Simulation summary

When an In atom (neighbours O at 2.05, 2.07, 2.11 and 2.31 Å; H at 1.88 Å; nearest metal Ga at 3.12 Å; 1.88 Å from the defect) at an O vacancy holding one H (charge +1; as H on metal; the missing O was bonded to 4 In; nearest metals In at 2.0 Å, In at 2.3 Å, In at 2.5 Å, In at 2.7 Å and In at 3.6 Å) in amorphous InGaZnO_x (In/Ga/Zn molar ratio 2/1/1) is calculated with LAK ΔSCF on r2SCAN geometries (remark: not checked against measurements; a learned potential made the glass; without the cell's charged background, about 0.2 eV higher per unit of positive charge), the In 3d BE shift vs. mean In BE of the defect-free film is 0.13 eV.